DFT results

| Crystal | Symmetry | Case | Method | Remark | Surface energy γ [J/m²] |
|---|---|---|---|---|---|
| Cd2ZnSeTe2 | I-4m2 | (100) surface, 8.8 Å film | DFT-r2SCAN | - | 0.30 |
| Mg$_2$YPd$_4$Al | R$\bar{3}$m | (11$\bar{2}$0)-oriented surface, film thickness 9.0 Å | DFT-HSE06 | doubtful: it includes the strain energy of another functional's geometry | 1.10 |